First-principles data

* Ga4PNAs2 in No. 6: AM05 (remark: doubtful: it includes the strain energy of another functional's geometry) ΔE_mix vs. Pmc21 Ga2NAs and Pmc21 Ga2PAs 49.91 meV/atom